First-principles data

Crystal; Method; Remark; Result
Rh(001) coating on Y2O3(110) (bixbyite type); r2SCAN+rVV10 with HSE06 band edges; -; Φ_Bn 2.59 eV
NiSi in contact with BeTe(001); r2SCAN with HSE06 band edges; "this method failed a lab check: a barrier's change between two contacts on one III–V crystal; this method failed a lab check: a barrier's change between two nitrides or other such compounds on Si or Ge"; "Φ_Bn 1.88 eV; Φ_Bp 0.53 eV"
ZrSi in contact with Si(001), with interfacial Au; r2SCAN with HSE06 band edges; this method failed its lab check; "Φ_Bn 0.58 eV; Φ_Bp 0.53 eV"
hexagonal TaSi2(0001)/high-temperature BaGeO3(001) Schottky contact; r2SCAN+rVV10 with HSE06 band edges; this method failed a lab check: a barrier's change between two metals on one substrate; "Φ_Bn 0.22 eV; Φ_Bp 5.29 eV"
cubic TiC(100)/antiferroelectric PbZrO3(001) Schottky contact; r2SCAN+rVV10 with HSE06 band edges; this method failed a lab check: a barrier's change between two metals on one substrate; "Φ_Bn 1.19 eV; Φ_Bp 2.34 eV"
MoAl5 in contact with Ge(111); r2SCAN with HSE06 band edges; this method failed its lab check; "Φ_Bn 0.68 eV; Φ_Bp -0.03 eV"
interface between a-Y0.6Ti0.4O1.7 and SiGe; r2SCAN with hybrid band edges; "a learned potential made the glass; this method failed its lab check"; "ΔE_c (Y0.6Ti0.4O1.7 relative to SiGe) 1.374 eV; ΔE_v (barrier for holes) 3.218 eV"
SrGe in contact with β-Ga2O3(001); r2SCAN with HSE06 band edges; this method failed its lab check; "Φ_Bn 0.10 eV; Φ_Bp 4.09 eV"